First-principles data

Calculations on a two-dimensional (2D) nanosheet of FeNiPBr with GGA-PBEsol (remark: doubtful) yield a work function of 4.78 eV. With TPSS, we obtain for TaMoN2 [P-6m2] a density of states within about 0.2 eV of the Fermi level of 0.565 states/eV per atom and a mean Fermi velocity of 3.415 10⁵ m/s.